monoclinic RbNa2Sc3Se6 in Cm | LAK | computed VBM–CBM gap: 1.99 eV
cubic Gd3ScO in Pm-3m, (001) biaxial strain, ε = +2.4% | r²SCAN (remark: not the ground state) | lowest Γ-point phonon frequency excluding acoustic modes (imaginary reported as negative): 81.40 cm⁻¹